Simulation summary

DFT (PBEsol) run on In2BiSbS6 [Pmn21, orthorhombic], +0.75% biaxial strain parallel to (100) finished: energy relative to the unstrained cell = 0.532 meV/atom, mean in-plane stress, positive in tension = 0.474 GPa
DFT (r2SCAN) run on BaCaSnO4 [Cmcm, orthorhombic] finished: mean electron mass = 0.38 electron masses
DFT (r2SCAN) run on Sc4BiSb3S4 [I4mm, tetragonal] finished: lowest optical phonon at the zone centre (negative if imaginary) = 47.93 cm⁻¹
DFT (PBEsol) run on Ag3AuS2 [R32] finished: elastic constant C13 = 39.28 GPa, elastic constant C33 = 69.48 GPa, elastic constant C44 = 1.99 GPa, Poisson's ratio (Hill average) = 0.449
DFT (r2SCAN) run on stannite Cu2HgGeTe4 [I-42m], on the lattice of Cu2HgSnTe4 finished: calculated band gap = 0.00 eV
DFT (r2SCAN) run on YAgSe2 [C2/m, monoclinic], -1% biaxial strain parallel to (010) finished: volume = 25.9 Å³ per atom
MACE-MPA-0 (machine-learned potential) run on SiGe2 [Imm2, orthorhombic] finished: lowest optical phonon at the zone centre (negative if imaginary) = 96.11 cm⁻¹
PBEsol+DMFT run on MnGaSi [I4/mmm, tetragonal], -2% biaxial strain parallel to (001) finished: largest lasting moment of a d shell in the paramagnet = 0.287 μB, largest instantaneous moment of a d shell = 1.805 μB, mass enhancement of the quasiparticles = 1.295
WC run on Ca2TeCl2 [P-3m1] finished: volume = 27.2 Å³ per atom
hybrid DFT (HSE06) run on V3Mn [P4/mmm] finished: elastic constant C13 = 142.9 GPa, elastic constant C33 = 355.9 GPa, elastic constant C44 = 73.67 GPa, Poisson's ratio (Hill average) = 0.330, longitudinal speed of sound in a polycrystal = 7.080 km/s, transverse speed of sound in a polycrystal = 3.570 km/s
DFT (r2SCAN) run on TaAl [P4/nmm, tetragonal] finished: density of states within about 0.2 eV of the Fermi level = 0.568 states/eV per atom, mean Fermi velocity = 5.181 10⁵ m/s, Drude plasma energy (mean over directions) = 5.168 eV, Drude plasma energy (in the basal plane) = 5.400 eV, Drude plasma energy (along c) = 4.671 eV, resistivity times mean free path, ρλ (mean over directions) = 10.79 10⁻¹⁶ Ω m²
PET-OMAD-S (machine-learned potential) run on CdZn3SeS2Te [Cm, monoclinic] finished: bulk modulus = 58 GPa
DFT (r2SCAN) run on monoclinic AlNbO4 [C2/m] finished: shear modulus (Hill average) = 83.42 GPa, Young's modulus (Hill average) = 218.9 GPa, Poisson's ratio (Hill average) = 0.312, longitudinal speed of sound in a polycrystal = 8.394 km/s, transverse speed of sound in a polycrystal = 4.387 km/s, elastic Debye temperature = 642.9 K
DFT (PBEsol) run on SrMgNI [P63mc, hexagonal] finished: volume = 21.4 Å³ per atom
DFT (r2SCAN) run on Sn2Ge2S3Se [Cm] (remark: doubtful: it relaxed to a cell whose proportions differ from the given one's by over 8%) finished: lowest optical phonon at the zone centre (negative if imaginary) = 57.05 cm⁻¹
DFT (PBEsol) run on RuIn3 [P42/mnm, tetragonal] finished: volume = 22.0 Å³ per atom
PET-MAD-S 1.6 (machine-learned potential) run on Ra2MgF6 [I4/mmm] finished: shear modulus (Hill average) = 24.94 GPa, Young's modulus (Hill average) = 65.50 GPa, elastic constant C11 = 111.6 GPa, elastic constant C12 = 29.27 GPa, elastic constant C13 = 44.92 GPa, elastic constant C33 = 70.89 GPa
DFT (PBEsol) run on OII-HfO2, -1.2% biaxial strain parallel to (001) (remark: without LO-TO splitting) finished: top optical phonon = 697 cm⁻¹ [observed: unstrained HfO2 (monoclinic, P21/c): highest zone-centre phonon 774 cm⁻¹ (highest Raman-active mode, Raman spectroscopy)]
DFT (r2SCAN) run on Ti3Al [Pmmn, orthorhombic] (remark: without LO-TO splitting) finished: top optical phonon = 340 cm⁻¹
PBEsol+DMFT run on full-Heusler ScCo2Sn, under 15 GPa finished: calculated band gap = 0.00 eV
DFT (r2SCAN) run on RbBiIn2I6 [R3] finished: mean electron mass = 1.47 electron masses
rev-vdW-DF2 run on HfSnS2Se2 [P-3m1, trigonal] finished: volume = 23.9 Å³ per atom
evGW0@r2SCAN run on MgZn3S2Te2 [C2], -1.6% uniaxial strain along [100] finished: calculated band gap = 3.05 eV
DFT (r2SCAN) run on SiGe [R-3m, rhombohedral], +1% biaxial strain parallel to (11-20) finished: lattice constant c = 38.86 Å, density = 3.845 g/cm³, mean distance to the nearest neighbour = 2.406 Å, shortest distance from Ge to its first shell of neighbours = 2.421 Å, longest distance from Ge to its first shell of neighbours = 2.466 Å, strain normal to the (11-20) plane = -0.416 %
HSEsol run on AlNb2MoW2 [C2/m] finished: density of states within about 0.4 eV of the Fermi level = 0.556 states/eV per atom, energy of mixing from AlNb2Mo3 and AlNb2W3 in the Cmmm structure = 11.66 meV/atom
DFT-LDA run on InSe [C2/m, monoclinic], -4.5% strain along the [001] axis, no transverse cell relaxation finished: calculated smallest direct gap = 1.115 eV [observed: unstrained InSe (layered): smallest direct gap 1.42 eV (optical)]
SevenNet-0 (machine-learned potential) run on In3AlSb2As2 [C2, monoclinic] finished: shear modulus (Hill average) = 15.44 GPa, Young's modulus (Hill average) = 41.58 GPa, Poisson's ratio (Hill average) = 0.346, Vickers hardness (empirical estimate) = 2.332 GPa, longitudinal speed of sound in a polycrystal = 3.592 km/s, transverse speed of sound in a polycrystal = 1.741 km/s
evGW0@r2SCAN run on Cs3PS3 [R3m, rhombohedral] finished: calculated band gap = 4.22 eV
rVV10 run on BaBi2O4 [C2/m, monoclinic], under 4.5 GPa finished: lowest optical phonon at the zone centre (negative if imaginary) = 43.96 cm⁻¹
MACE-MPA-0+D3(BJ) (machine-learned potential) run on SrCa2Te3 [P-3m1] finished: volume = 32.8 Å³ per atom
hybrid DFT (HSE06) run on Pb4SnSTe4 [R3m] (remark: doubtful: it includes the strain energy of another functional's geometry) finished: energy of formation = -0.43 eV per atom
DFT (r2SCAN) run on CdBiS2I [C2/m, monoclinic], keeping the MgBiS2I lattice (remark: without LO-TO splitting) finished: top optical phonon = 303 cm⁻¹